Calculated properties

- RhVO₄ (space group I4₁md): MGGAC computed smallest direct gap 0.631 eV
- NiCo₄ (space group I4/m): r2SCAN+rVV10 density of states within about 0.4 eV of the Fermi level 0.891 states/eV per atom, spin polarisation near the Fermi level -69.10 %, largest spin moment on one atom 1.930 μB
- Ca₃Ag₂Al (space group Cmmm): WC volume 24.5 Å³ per atom
- Nb4ZnC2P (space group P-6m2): PBEsol elastic constant C33 295.6 GPa, elastic constant C44 141.4 GPa, Poisson's ratio (Hill average) 0.234, longitudinal speed of sound in a polycrystal 6.972 km/s, transverse speed of sound in a polycrystal 4.109 km/s, elastic Debye temperature 565.2 K